Task: estimate the r2SCAN result for Cu₂MoTe₄ in I4̄.
Answer: calculated largest energy gap near the Fermi level 0.500 eV and calculated energy of the lowest unoccupied state relative to the highest occupied state 0.500 eV

Q: What does HISS give for the (10-10) surface of Zr3Ir2PdAl3 in P-62m (6.2 Å film)?
A: The workfunction is 3.69 eV.

Task: estimate the PBEsol result for a silver dopant on a palladium site (Ag_Pd) in CaMg₈Pd₄ in C2/m (1/8 substitution).
Answer: average DOS within approximately ±0.4 eV of the Fermi level 0.433 states/eV per atom

When CdO (Fm-3m) is measured, the mean surface energy is 0.5 J/m² (rough surface enthalpy from heat of dissolution of powder, heat of solution calorimetry).
Q: What does PBEsol give for wurtzite cadmium monoxide (112̄0) in P6₃mc (14.5-Å-thick slab)?
A: The surface energy σ is 0.85 J/m².

Q: What does LDA give for a (001) film of Sc3GeS2 (about 11 Å thick ({110} on the underlying cubic axes), with Al for the outermost Sc)?
A: The workfunction is 4.75 eV.

Q: What does r2SCAN+SOC give for Ti₁₅Te₁₁Br in Cm?
A: The average DOS within approximately ±0.4 eV of the Fermi level is 0.806 states/eV per atom.

Task: estimate the PBEsol result for SrIn₂Bi (100) in Pmmn (4.9-Å-thick slab).
Answer: average DOS within approximately ±0.2 eV of the Fermi level 0.420 states/eV per atom

Task: estimate the r2SCAN result for Zr₅In₂Sn in I4/mcm.
Answer: cell parameter a 7.590 Å and unit cell dimension c 12.68 Å